Calculated properties

According to r²SCAN-L, TaVGa (space group Imma) (remark: doubtful: it includes the strain energy of another functional's geometry) has an E$_{f}$ of -0.24 eV per atom.
At the r²SCAN-L level, Ta$_{2}$AlSn$_{3}$ (space group Fmm2, no. 42) shows an E$_{f}$ of 0.11 eV per atom.